At the harmonic transition-state theory on optB88-vdW//rev-vdW-DF2 level, CH3NH(ads) → CH3(ads) + NH(ads) on TaSi2(10-12) with Si termination (remark: the same calculation in rev-vdW-DF2 missed its lab check on barriers; the surface itself rearranges) shows a log10 k_fwd (s⁻¹) at 200 °C of -6.7, a log10 k_fwd (s⁻¹) at 300 °C of -3.1, a log10 k_fwd (s⁻¹) at 400 °C of -0.5 and a common logarithm of the rate constant of the back reaction in s⁻¹ per site, at 300 °C and unit coverages of -10.6.
At the RPBE on r2SCAN geometries level, Hf-site Na (Na_Hf) in hafnium nitride (Fm-3m, cubic) (chemical-potential range limited by precipitation of the pure elements or by vacancies forming spontaneously, without other compounds as competing phases) (remark: not checked against measurements) shows a solution energy of Na under Hf-rich conditions, relative to bulk Na of 0.85 eV and a solution energy of Na under N-rich conditions, relative to bulk Na of 0.09 eV.